* atomistic model 2 of SiO₂ on the (001) surface of silicon, Si atom (bonded to 2 O at 1.60 to 1.62 Å, 1 N at 1.72 Å and 1 Si at 2.39 Å; bonded to the added N; 0.6 Å into the Si from the interface) at a regular Si-Si bond with added H and NH2 (charge 0; 0.4 Å into the Si from the interface) in a stack: PBEsol ΔSCF on HSE06 geometries (remark: atoms' shifts narrowly missed their lab check; one small model of the interface; the frozen core made Si's shifts 12% too large in test molecules) core-level Si 2p binding-energy shift (relative to the mean line inside the Si without the defect) 1.90 eV, initial-state part of the Si 2p shift (relative to the mean line inside the Si without the defect) 0.88 eV, final-state (screening) part of the Si 2p shift (relative to the mean line inside the Si without the defect) 1.02 eV
* pair of neutral B and Sb atoms in vacuum, lowest electronic state found, spin-unrestricted: scalar-relativistic r2SCAN (remark: spin-contaminated, so the true ground state's may differ) net number of unpaired spins (0.125 Å apart) 0.00